compound; space group; system; functional; result
TaMo₅N₆; C2/m; external pressure of 2 GPa; DFT (PBE); density of states N(E) averaged over approximately EF ± 0.4 eV 0.445 states/eV per atom
NbW₂MoS₈; P6̄m2; -; GFN1-xTB (tight binding); "density of states N(E) averaged over approximately EF ± 0.4 eV 0.241 states/eV per atom; Voigt–Reuss–Hill shear modulus 27.11 GPa; isotropic Young's modulus in the Voigt–Reuss–Hill (VRH) scheme 70.45 GPa; single-crystal elastic constant C11 167.4 GPa; single-crystal elastic constant C12 40.39 GPa; single-crystal elastic constant C13 14.12 GPa"